{"formula": "TlGdCu2F8", "sg": "I422", "xc": "r²SCAN+U", "V/N [Å³ per atom]": 14.7}
{"formula": "RaPb3Cl8", "sg": "Pm-3m", "xc": "r²SCAN+rVV10", "V/N [Å³ per atom]": 29.7}
{"formula": "FeRh2Se4", "sg": "C2/m", "xc": "r2SCAN", "V/N [Å³ per atom]": 19.1}
{"formula": "NaNpO4", "sg": "Cmmm", "xc": "r2SCAN", "V/N [Å³ per atom]": 14.2}
{"formula": "Sr2CuZn3Ge4", "sg": "P-4m2", "xc": "r2SCAN", "V/N [Å³ per atom]": 19.7}
{"formula": "TlBiZn2Cl8", "sg": "R-3", "xc": "r²SCAN+rVV10", "V/N [Å³ per atom]": 26.2}
{"formula": "Sc5Ni2Si", "sg": "I4/mcm", "xc": "r2SCAN", "V/N [Å³ per atom]": 18.5}
{"formula": "Zr8FeIr3", "sg": "C222", "xc": "r2SCAN", "V/N [Å³ per atom]": 20.1}
{"formula": "Ce4RuPt3", "sg": "Pmm2", "xc": "r2SCAN", "V/N [Å³ per atom]": 23.4}
{"formula": "Cr2CoNi6", "sg": "Fmmm", "xc": "r2SCAN", "V/N [Å³ per atom]": 11.0}
{"formula": "Ba3In2PuO9", "sg": "P-3m1", "xc": "r²SCAN+U", "V/N [Å³ per atom]": 15.3}
{"formula": "C19H16ClNO2", "sg": "P-1", "xc": "r²SCAN+rVV10", "V/N [Å³ per atom]": 9.7}
{"formula": "Tl4Ce3ScS8", "sg": "R-3m", "xc": "r²SCAN+rVV10", "V/N [Å³ per atom]": 26.8}
{"formula": "HgReO4", "sg": "P21/c", "xc": "r²SCAN+rVV10", "V/N [Å³ per atom]": 16.4}
{"formula": "Sr3EuZr4O12", "sg": "Pm", "xc": "r2SCAN", "V/N [Å³ per atom]": 13.8}
{"formula": "Sc2NiPt", "sg": "P4/mmm", "xc": "r2SCAN", "V/N [Å³ per atom]": 16.8}